First-principles data

PBEsol predicts that layered LiRhO$_2$ has a bulk modulus of 131 GPa.
PBEsol predicts that tantalum hafnium nitride (TaHfN) in #129 has a bulk modulus of 223 GPa.
PET-OMAD-S (machine-learned potential) predicts that half-Heusler magnesium silver antimonide (at 3 GPa) has a bulk modulus of 76 GPa.
PBEsol gives chalcopyrite silver indium selenide a bulk modulus of 54 GPa. Experiment gives AgInSe2 (I-42d) a bulk modulus of 42 GPa (chalcopyrite).
PBEsol gives indium gallium antimonide (InGaSb$_2$) in #123 a bulk modulus of 60 GPa.
PBEsol predicts that Au$_2$CuAl intermetallic in #119 has a bulk modulus of 160 GPa.
PBEsol predicts that titanium nitride (TiN) has a bulk modulus of 300 GPa. When it is measured, the bulk modulus is 292 GPa.
PET-OMAD-S (machine-learned potential) predicts that orthorhombic iron disulfide has a bulk modulus of 163 GPa. Experimentally, FeS2 (Pnnm) has a bulk modulus of 146.5 GPa (marcasite, 298 K, DAC XRD compression).
PET-OMAD-S (machine-learned potential) gives Cd2SeS in P-4m2 a bulk modulus of 55 GPa.
PET-OMAD-S (machine-learned potential) predicts that SrCd3O4 in Pm-3m has a bulk modulus of 124 GPa.
PBEsol gives wurtzite ZnO in P63mc (at 4 GPa) a bulk modulus of 165 GPa. Experiment gives ZnO (wurtzite, P63mc) at ambient pressure a bulk modulus of 139.4 GPa.
PBEsol predicts that scandium aluminum nitride (ScAlN$_2$) in #166 has a bulk modulus of 233 GPa.